DFT results

- S_O substitutional defect near the interface of amorphous HfO2 on 1L WS2, distance to interface 1 = 1.3 Å, in a-HfO2, Hf coordination number 3: TASK (remark: one site in one model; shallow levels aren't counted; includes a wider rearrangement of the stack) stable charge with the Fermi level at the VBM of monolayer WS2 2 e, stable charge with the Fermi level at the CBM of monolayer WS2 0.00 e
- bare WC(0001), ending in W, ordered monolayer of the carboxylic acid C19H38O2 (R-COOH → RCOO* + ½ H2, R = octadecyl), 3.9 molecules/nm², 2 per cell: optB88-vdW on rev-vdW-DF2 geometries (remark: not checked against measurements; noisy by about 0.05 eV) work function of the uncoated surface 5.10 eV
- heterostructure of Al2O3 on 4H-SiC with (0001) substrate orientation, Al atom (bonded to 3 O at 1.81 to 1.91 Å and 1 Al at 2.48 Å; 1.9 Å from the defect's centre; 5.0 Å into the amorphous Al2O3 from the interface at the C face (000-1) of 4H-SiC) at an O vacancy (charge 0; 5.3 Å into the amorphous Al2O3 from the interface at the C face (000-1) of 4H-SiC) in a stack: HSE06 ΔSCF (remark: atoms' shifts narrowly missed their lab check; one small model of the interface; the frozen core made Al's shifts 12% off in test molecules) core-level Al 2p binding-energy shift (relative to the mean line inside the amorphous Al2O3 without the defect) -0.81 eV
- hydroxyl-terminated α-Al2O3(0001) at a bridging OH coverage of 15.3 nm⁻², Al atom (bonded to 3 Cl, and to 3 O of the surface) of intact adsorbed Al2Cl6, adsorption density 0.73 nm⁻²: HSE06 ΔSCF on r²SCAN+rVV10 geometries (remark: its lab check passed, but had no case like this; partly dissociated, with a bond stretched by over 18%; its calibration, in a metal, may not carry over) core-level Al 2p3/2 binding energy (from the vacuum level of the adsorbate-free surface, calibrated to one measured line) 79.02 eV
- diffusion of the pair of substitutional Al and a vacancy on Si sites along the (011) twin boundary in C54 TiSi2, cell setting with a < b < c: r2SCAN (remark: not checked against measurements) migration barrier (along [100]) 1.11 eV, migration barrier (along [01-1]) 0.97 eV, migration barrier in the easiest direction minus the bulk's 0.21 eV, migration barrier in the easiest direction minus the bulk's, plus the segregation energy -0.23 eV
- clean Pt(111), reaction Ti(NMe2)4 → Ti(NMe2)3* + NMe2* (dissociative adsorption), A = 1.07 nm² per surface cell: r²SCAN+rVV10 (remark: its electronic state is in doubt; other bonds change too; the saddle covers only a later part of the step) Ti-N distance at the transition state (a bond that the reaction breaks) 2.71 Å, lower bound on the transition state's imaginary frequency 48 cm-1
- β-Ga2O3, Ti_{Ga}-Zn_{Ga} complex, +1 charge state, spin-1/2, at Ga sites with 4 and 6 O neighbors at average distances of 1.84 and 2.00 Å respectively, near-C1 symmetry: PBEsol on HSE06 geometries net spin on all the Ga atoms -0.02 electrons, net spin on all the O atoms 1.00 electrons, net spin on all the Ti atoms 0.00 electrons, net spin on all the Zn atoms 0.01 electrons
- unsupported 6-cation-layer (101) slab cleaved from ferroelectric o-HfO2 (Pca21), polar axis along c, 1×2 supercell, 1 O²⁻ transferred from the negative to the positive surface per 73 Å²: LDA on r²SCAN+rVV10 geometries (remark: not checked against measurements; the bare film is only metastable) energy change from the bare film (per pair of charges put on the faces, negative if favorable) -1.763 eV
- a-GaZnO (Ga:Zn = 1:1), Zn atom (bonded to 4 O; 3.06 Å from the defect) at interstitial H (charge -1; as a hydroxyl; nearest metals Zn at 2.5 Å, Ga at 2.5 Å, Zn at 2.5 Å, Ga at 2.6 Å and Ga at 3.0 Å): r2SCAN (remark: not checked against measurements; a learned potential made the glass; metals trap two of the electrons; includes a lasting rearrangement of the glass; without the cell's charged background, about 0.2 eV higher per unit of positive charge; with the core hole its sign may differ) initial-state Zn 1s binding-energy shift (relative to its element's mean in the defect-free film) -0.10 eV, initial-state Zn 1s binding-energy shift (relative to the same atom without the defect) 0.13 eV
- 6.25 cat.% La-doped HfO2 in the m-phase (P21/c) with 1.56% of its O sites vacant for charge balance and the dopants progressively filling adjoining cation layers perpendicular to the b direction of the ferroelectric cell, unstrained Hf30La2O63 supercell: PBEsol (remark: not checked against measurements) mean optical permittivity 4.95
- oxygen vacancy with added hydrogen near the interface between HfO2 and (001) germanium, depth 0.4 Å into a-HfO2 above interface 1, the upper Ge(001) face: HSE06 (remark: one site in one model; the passivant doesn't stay bonded at the defect; includes a wider rearrangement of the stack; not checked against measurements) binding energy (positive if bound) relative to a free H atom (Fermi level at mid-gap of Ge) 3.35 eV, binding energy (positive if bound) relative to a free H atom (Fermi level at the CBM of Ge) 3.01 eV
- breakdown of W(CO)4 already adsorbed on tungsten (110) into W(CO)3* and CO*: optB88-vdW//rev-vdW-DF2 (remark: the same calculation in rev-vdW-DF2 missed its lab check; a ligand is bound by another atom than usual) activation barrier from the adsorbed reactant 0.82 eV
- HfF4(100), ligand transfer F* + Al(CH3)3 → CH3* + AlF(CH3)2, which hands CH3 to a top Hf atom (originally bonded to 6 F; already with 1 CH3 in place of as many F), surface area of 1.52 nm² per cell: rev-vdW-DF2//r²SCAN+rVV10 (remark: r2SCAN+rVV10 missed its lab check on barriers; a higher saddle may lie on the way; a lower path may exist; the saddle may be that of another motion) activation barrier (from the adsorbed state) 0.46 eV, transition-state energy (relative to the separated reactants) -0.42 eV, reverse barrier (from the adsorbed products) 0.64 eV
- monoclinic (P21/c) ZrO2 with Ge on 6.25% of the cation sites and Sn on 6.25% of the cation sites, stress-free, one quasi-random Zr28Ge2Sn2O64 cell: r²SCAN+rVV10 effective coordination number of Ge 5.2, mean bond length of Ge 1.905 Å, effective coordination number of Zr 6.4, mean bond length of Zr 2.129 Å, effective coordination number of Sn 6.3, mean bond length of Sn 2.094 Å
- W(NtBu)2(NMe2)2 adsorbed on hydroxylated wurtzite ZnO(0001), with 5.6 bridging OH per nm², coverage 0.69 per nm², intact: r²SCAN+rVV10 (remark: the slab has an unscreened polarization field; a bond of the surface opens) net Bader charge on the adsorbate -0.11 e, vacuum level shift on adsorption 0.72 eV
- 4H-SiC, P_{C}-C_{i} complex, quasi-cubic (k) C site, total magnetic moment 1 μB for q = +2 and 0 μB for q = +1, metastable configuration for q = +1: r2SCAN (remark: the pair isn't bound at some charges; such values missed their lab check) emission width at 0 K (electron capture at charge +2) 0.31 eV
- product complex of the gas-phase protolysis RuCp2 + CH3CH2OH → Ru(CH3CH2O)Cp + CpH, singlet state: ωB97X-D3(BJ) H-C distance (bond that the reaction forms) 1.10 Å, H-C Mayer bond order (bond that the reaction forms) 0.93
- lone Cu adatom on the Zr-alloyed Al(111) surface, with Zr in 25% of top-layer sites: r²SCAN+rVV10 (remark: not checked against measurements; the adatom is metastable, as it's lower once it enters or rearranges the surface; the added element's arrangement is assumed) hopping diffusion barrier in the easiest direction 0.148 eV
- Al(C2H5)2(dmap) adsorbed on Al/Cu-terminated η2-CuAl(001) (axes b < c < a), dmap: 1-dimethylamino-2-propoxide: RPBE//rev-vdW-DF2 (remark: the same calculation in rev-vdW-DF2 missed its lab check) adsorption energy (negative if bound) -0.29 eV, formation energy (against Al(s), CH4(g), H2O(g), NH3(g) and H2(g)) 7.49 eV
- Al2MgO4 spinel, Sb_{Al} defect: r²SCAN with HSE06 band edges highest stable charge 2 e
- IrSi in Pnma, Ru impurity, Δμ_i ≤ 0 and vacancy E_f ≥ 0 as the only bounds on the rich limits, no limits from other compounds: RPBE on r²SCAN geometries (remark: the same calculation in r2SCAN missed its lab check; this route is in doubt) equilibrium activation energy of diffusion by Ir vacancies, from its most stable site (Ir-rich) 4.21 eV, equilibrium activation energy of diffusion by Ir vacancies, from its most stable site (Si-rich) 2.88 eV
- clean GaAs(001) with α-type c(4×4) reconstruction, reaction CCl4(g) → CCl3* + Cl* (dissociative adsorption; CCl3 goes to the As atom and Cl to the Ga atom) at the two atoms of one dimer (bare Ga and bare As), dimer in the middle position of its block, in-plane cell area 1.28 nm²: HSE06-D3(BJ)//r²SCAN+rVV10 (remark: r2SCAN+rVV10 missed its lab check on barriers) activation barrier (from the adsorbed state) 0.64 eV, transition-state energy (relative to the separated reactants) -0.08 eV, reverse barrier 1.99 eV, overall barrier (largest rise from any state to a later one) 0.64 eV
- zinc-blende BN, C_{B}-O_{N} complex, lowest formation energy configuration for each q: r2SCAN (remark: not checked against measurements) relaxation volume (charge +1, Fermi level at the valence band top) 1.3 Å³, relaxation volume (charge +1, Fermi level at the conduction band bottom) 1.8 Å³, slope of the formation energy with tensile biaxial strain in the (001) plane (charge +1, Fermi level at the valence band top) -49 meV/%, slope of the formation energy with tensile strain under uniaxial stress along [110] (charge +1, Fermi level at the valence band top, minimum over orientations) -102 meV/%, slope of the formation energy with tensile strain under uniaxial stress along [110] (charge +1, Fermi level at the valence band top, maximum over orientations) 53 meV/%
- rock-salt MgO, Fe_{Mg} defect, charge 0, spin 2, about C2h symmetry, nucleus: O with 5 Mg at 2.06 to 2.10 Å and 1 Fe at 2.15 Å, 2.15 Å from the atom with the most spin, mean of 4 alike: r²SCAN on HSE06 geometries (remark: in a test radical the isotropic part was over 25% off the all-electron value) isotropic ¹⁷O hyperfine coupling a -11.1 MHz, axial ¹⁷O hyperfine coupling b (A∥ = a + 2b) -2.03 MHz